Calculated properties

Q: What does rev-vdW-DF2 give for CH<sub>3</sub>CH<sub>2</sub>I adsorbed on Ru(0001) already carrying 2.9 PF<sub>3</sub> adsorbates per square nanometre (lateral cell area: 1.02 nm²)?
A: The shortest I-Ru distance (adsorbate I, surface Ru) is 2.70 Å, the r(C–H) within the adsorbate is 1.10 Å, the r(C–C) within the adsorbate is 1.50 Å and the r(C–I) within the adsorbate is 2.26 Å.